HSE06 run on In2Ti5As [Fmmm] finished: density of states within about 0.4 eV of the Fermi level = 0.579 states/eV per atom
r²SCAN run on FeMo2CrTa2 [C2/m] finished: density of states within about 0.4 eV of the Fermi level = 0.713 states/eV per atom, spin polarisation near the Fermi level = 17.77 %, largest spin moment on one atom = 2.595 μB
HISS run on NbB2 [P-3m1] finished: density of states within about 0.4 eV of the Fermi level = 0.277 states/eV per atom
HSE06 run on Sr3Cu4Al2 [C2/m], Y substituting for Sr (15-fold site), 1 in 9 finished: density of states within about 0.4 eV of the Fermi level = 0.400 states/eV per atom
r²SCAN run on Zr8Ge2C3N3 [P-3m1] finished: density of states within about 0.4 eV of the Fermi level = 0.293 states/eV per atom
HSE06 run on Cu2Pd3Sb [P2/m] finished: density of states within about 0.4 eV of the Fermi level = 0.274 states/eV per atom
r2SCAN+D3(BJ)-ATM run on Pd9TaCdMg [I4/mmm] finished: density of states within about 0.4 eV of the Fermi level = 0.646 states/eV per atom
r2SCAN+SOC run on V5Ga2C3 [R-3m], neutral V vacancy (site 3 of 3), 40-atom cell finished: density of states within about 0.4 eV of the Fermi level = 0.466 states/eV per atom
r2SCAN+rVV10+SOC run on Hf2Sc3N4 [C2/m], F_N (next to 3 Hf and 3 Sc), 1 in 12 finished: density of states within about 0.4 eV of the Fermi level = 0.323 states/eV per atom
HSE06 run on Ga6Ni4Y [P-6m2] finished: density of states within about 0.4 eV of the Fermi level = 0.292 states/eV per atom
r²SCAN run on Mo5Nb3CN7 [Pm], Nb_Mo[0] (site 2 of 5), 32-atom cell finished: density of states within about 0.4 eV of the Fermi level = 0.281 states/eV per atom
optB86b-vdW run on MoVSe4 [Pmma], neutral Mo vacancy, 24-atom cell finished: density of states within about 0.4 eV of the Fermi level = 0.575 states/eV per atom, spin polarisation near the Fermi level = -1.75 %, net spin moment of the cell = 0.376 μB, largest spin moment on one atom = 0.168 μB
rev-vdW-DF2 run on Pd5Sn [Cmmm], neutral Pd vacancy (site 3 of 3), 36-atom cell finished: density of states within about 0.4 eV of the Fermi level = 0.746 states/eV per atom
GGA-PBEsol run on SrY2S3 [P-3m1], Se substituting for S (next to 6 Y), 1 in 12 finished: density of states within about 0.4 eV of the Fermi level = 0.323 states/eV per atom
HSE06 run on Al2InTlRh8Sc4 [I4/mmm] finished: density of states within about 0.4 eV of the Fermi level = 0.175 states/eV per atom, energy of mixing from Sc2Rh4InAl and Sc2Rh4TlAl in the P4/mmm structure = 0.119 meV/atom
GGA-PBEsol run on GaMn4Hf [F-43m], Li_Ga, 1 in 4 finished: density of states within about 0.4 eV of the Fermi level = 1.257 states/eV per atom, spin polarisation near the Fermi level = 1.84 %, net spin moment of the cell = 0.427 μB, largest spin moment on one atom = 0.227 μB
r²SCAN run on ZnPd4Ba2As3 [P-4m2], As_Pd[0] (site 1 of 3), 30-atom cell finished: density of states within about 0.4 eV of the Fermi level = 0.434 states/eV per atom
BLYP run on Rh3Ir3Ti2 [P-6m2] finished: density of states within about 0.4 eV of the Fermi level = 0.825 states/eV per atom
optPBE-vdW run on Zn2Ni2Co4C [P4/mmm] finished: density of states within about 0.4 eV of the Fermi level = 1.022 states/eV per atom, spin polarisation near the Fermi level = -51.71 %, largest spin moment on one atom = 1.510 μB
HSE06 run on Cr3VZr2Nb6 [Cmmm] finished: density of states within about 0.4 eV of the Fermi level = 0.806 states/eV per atom, energy of mixing from Nb2VCr and Nb2ZrCr in the P4/mmm structure = 42.84 meV/atom
HSE06 run on La6PtSe5 [C2/m] finished: density of states within about 0.4 eV of the Fermi level = 0.473 states/eV per atom
r²SCAN run on Ga2Pd8Ge [Immm], V_Pd[0] (next to 2 Ga, 2 Ge and 7 Pd), 33-atom cell finished: density of states within about 0.4 eV of the Fermi level = 0.376 states/eV per atom
r²SCAN run on BiSnAu3Sb [Cmcm] finished: density of states within about 0.4 eV of the Fermi level = 0.411 states/eV per atom, shear modulus (Hill average) = 18.66 GPa, Young's modulus (Hill average) = 51.96 GPa, Poisson's ratio (Hill average) = 0.392, longitudinal speed of sound in a polycrystal = 2.964 km/s, transverse speed of sound in a polycrystal = 1.248 km/s
GGA-PBEsol run on Pt5Mo [P-62m] finished: density of states within about 0.4 eV of the Fermi level = 1.028 states/eV per atom